Within LAK ΔSCF on r2SCAN geometries, an O atom (neighbours Ga at 1.82 Å (which has 4 O), Zn at 1.99 Å (4 O), In at 2.10 Å (5 O)) in amorphous InGaZnO4 of low density (5.53 g/cm³) (defect-free, quenched sample 2) (remark: not checked against measurements; a learned potential made the glass) is found to have a core-electron binding energy shift ΔCEBE of O 1s from the O mean in the defect-free film of -0.57 eV.